First-principles data

HSE06-D3(BJ)//r2SCAN+rVV10 predicts that the reaction O-SiMe2(NMe2)* + O3 → O-SiMe2(NMeCH2-OOOH)* (oxidant's insertion; following O-H* + SiMe2(NMe2)2 → O-SiMe2(NMe2)* + HNMe2; the grafted Si is bonded to one O of the surface) on α-cristobalite SiO2(101) with 4.9 single silanols per nm² (1.63 nm² cell) (remark: not checked against measurements; a lower path may exist; one determinant describes ozone poorly) has a transition-state energy (relative to the separated reactants) of -0.01 eV and a reverse barrier of 2.11 eV.